Simulation summary

Task: estimate the DFT (r2SCAN) result for SmGa6 (No. 125).
Answer: reflectivity for light of wavelength 450 nm 64 %, reflectivity for light of wavelength 550 nm 62 %, reflectivity for light of wavelength 633 nm 64 % and reflectivity for light of wavelength 650 nm 65 %

Q: What does hybrid DFT (HSE06) give for NaCeNiF6 (No. 163)?
A: The theoretical E_gap is 4.40 eV.